DFT results

Formula & Theory & Remark & Static dielectric constant ε$_{0}$ \\
\hline
a-Si-La-Al-O-N (cation ratio Si:La:Al = 52:35:13, N/(N+O) = 0.37) & DFT-r2SCAN & a learned potential made the glass & 14.0 \\
a-Ge–Se–S (19 at.% Ge, 18 at.% Se and 63 at.% S) & DFT-r2SCAN & a learned potential made the glass & 6.13 \\
a-SiAlCaO$_{x}$ (Si:Al:Ca = 49:29:22) & DFT-r2SCAN & a learned potential made the glass & 7.17 \\
a-Si-Zr-O-N (cation ratio Si:Zr = 93:7, N/(N+O) = 0.82) & DFT-r2SCAN & a learned potential made the glass & 8.67 \\
a-In-Ga-Sn-O (cation ratio In:Ga:Sn = 44:37:19) & DFT-r2SCAN & a learned potential made the glass & 14.2 \\
a-Zr-Hf-Lu-O-N (cation ratio Zr:Hf:Lu = 63:25:12, N/(N+O) = 0.5) & DFT-r2SCAN & a learned potential made the glass & 28.1 \\
a-AlSiBO$_{x}$ (Al:Si:B = 71:15:14) & DFT-r2SCAN & a learned potential made the glass & 6.77 \\
a-SnInAlO$_{x}$ (Sn:In:Al = 50:36:14) & DFT-r2SCAN & a learned potential made the glass & 15.3 \\
amorphous In65Sn24Zn11 oxide & DFT-r2SCAN & a learned potential made the glass & 16.9 \\
a-B-Al-O-N (cation ratio B:Al = 56:44, N/(N+O) = 0.19) & DFT-r2SCAN & a learned potential made the glass & 6.29 \\
a-Si-B-O-N (cation ratio Si:B = 63:37, N/(N+O) = 0.45) & DFT-r2SCAN & a learned potential made the glass & 4.82 \\
a-InGaZnSnO$_{x}$ (In:Ga:Zn:Sn = 54:17:17:12) & DFT-r2SCAN & a learned potential made the glass & 15.2 \\
amorphous Hf62La30Ta8 oxide & DFT-r2SCAN & a learned potential made the glass & 19.8 \\
a-MgAlSiO$_{x}$ (Mg:Al:Si = 50:40:10) & DFT-r2SCAN & a learned potential made the glass & 8.86 \\
amorphous Ge40Si21Te21Se18 & DFT-r2SCAN & a learned potential made the glass & 18.2 \\
amorphous silicon germanium oxide (Si$_{0.61}$Ge$_{0.39}$O$_{2}$) & DFT-r2SCAN & a learned potential made the glass & 4.35 \\
amorphous Hf62Ba15Zr15Si8 oxide & DFT-r2SCAN & a learned potential made the glass & 16.4 \\
a-Hf-Al-Zr-O-N (cation ratio Hf:Al:Zr = 43:37:20, N/(N+O) = 0.29) & DFT-r2SCAN & a learned potential made the glass & 17.4 \\
amorphous silicon germanium oxide (Si$_{0.95}$Ge$_{0.05}$O$_{2}$) & DFT-r2SCAN & a learned potential made the glass & 3.63 \\
amorphous Ga41In31Ge15Sn13 oxide & DFT-r2SCAN & a learned potential made the glass & 13.7 \\
amorphous Zr56Hf17Si17Y10 oxide & DFT-r2SCAN & a learned potential made the glass & 17.6 \\
a-Si-Al-O-N (cation ratio Si:Al = 54:46, N/(N+O) = 0.11) & DFT-r2SCAN & a learned potential made the glass & 6.16 \\
a-As–Sb–Se (7 at.% As, 27 at.% Sb and 66 at.% Se) & DFT-r2SCAN & a learned potential made the glass & 20.9 \\
amorphous Hf60Si21Ti10Ba9 oxide & DFT-r2SCAN & a learned potential made the glass & 13.7 \\